DFT results

r2SCAN+rVV10 gives a surface Hf atom (bonded to 6 O, and to O of the adsorbate; 1.1 Å below the adsorbate-free surface's top heavy atom) beside the adsorbed product of the step MoO2Cl2 → MoO2Cl* + Cl* on bare, unpassivated (-111) surface of the monoclinic polymorph of HfO2 (coverage 0.76 per nm²) (remark: the product may have lower forms) a distance from Hf to its nearest bonded O neighbour of 2.03 Å, a longest Hf–O bond of 2.22 Å and a substrate–adsorbate bond distance d(Hf–O) of 2.29 Å.